First-principles data

formula	symmetry	functional	result
Ru2VZr	P4/mmm	DFT-r2SCAN	density 9.323 g/cm³; mean distance to the nearest neighbour 2.657 Å; lattice constant a 3.084 Å; mean distance from the V site to its 8 nearest neighbours 2.598 Å
BiTl2Ag3O6	C2/m	DFT-HSE06	hole mass (harmonic mean over directions) 2.360 m_e; shear modulus (Hill average) 23.16 GPa; Young's modulus (Hill average) 64.62 GPa; highest zone-centre vibration of the computed cell 551.7 cm⁻¹; Poisson's ratio (Hill average) 0.395; longitudinal speed of sound in a polycrystal 3.967 km/s